First-principles data

fluorinated bixbyite In$_2$O$_3$(111) at a bridging F coverage of 3.4 nm⁻², surface In atom (bonded to 5 O, and to Cl of the adsorbate; 1.6 Å below the adsorbate-free surface's top heavy atom) beside reacted HCl (split into Cl (on In) and H (on O)), areal coverage of 0.56 per square nanometer by PBEsol ΔSCF on r2SCAN+rVV10 geometries (remark: its lab check passed, but had no case like this; its calibration, in a metal, may not carry over; other products may be lower) → core-level In 3d5/2 binding energy (from the vacuum level of the adsorbate-free surface, calibrated to one measured line) 450.58 eV